At the r2SCAN level, tetragonal Zn$_3$Al [P4/mmm] shows a mean Bader atomic volume of zinc of 15.1 Å^3 and a mean Bader atomic volume of aluminum of 13.9 Å^3. According to r2SCAN+rVV10, monoclinic C$_5$H$_4$N$_2$O$_7$U [P2$_1$/c] has a mean Bader atomic volume of uranium of 14.9 Å^3, a mean Bader atomic volume of carbon of 7.3 Å^3, a mean Bader atomic volume of oxygen of 16.0 Å^3, a mean Bader atomic volume of nitrogen of 12.6 Å^3 and a mean Bader atomic volume of hydrogen of 2.6 Å^3.